DFT results

Nb2PtPd9 [P4/mmm], neutral Nb vacancy, 24-atom cell, from the pure elements | PET-MAD-S 1.6 (machine-learned potential) | formation energy 1.9 eV
YMnCo4 [F-43m], neutral Co vacancy, 24-atom simulation cell, with respect to the elemental phases | PBEsol | formation energy 1.6 eV
CdSnSe2 [P-1], neutral Sn self-interstitial, 24-atom simulation cell, with respect to the elemental phases | r²SCAN+rVV10 (remark: doubtful: it includes the strain energy of another functional's geometry) | formation energy 2.4 eV
LaZr2NbO8 [C2], neutral O vacancy (3-fold site), 24-atom simulation cell, with respect to the elemental phases | MACE-MPA-0+D3(BJ) (machine-learned potential) | formation energy 4.9 eV
Cu8In3Sn [Cm], neutral In vacancy (next to 12 Cu, 1 In and 3 Sn), 36-atom cell, from the pure elements | PBEsol | formation energy 0.5 eV
BaPd3Ga4 [P4/mmm], neutral Ga vacancy, 32-atom simulation cell, with respect to the elemental phases | HSE06 (remark: doubtful: it includes the strain energy of another functional's geometry) | formation energy 1.4 eV
Sn2ZnO3 [Pmmn], neutral O vacancy (next to 3 Sn and 1 Zn), 24-atom simulation cell, with respect to the elemental phases | LDA (remark: doubtful: it includes the strain energy of another functional's geometry) | formation energy 4.1 eV
Sn5Ge2Si5 [P3m1], neutral Ge antisite on the Sn site (site 4 of 5), 36-atom simulation cell, with respect to the elemental phases | LDA (remark: doubtful: it includes the strain energy of another functional's geometry) | formation energy 0.0 eV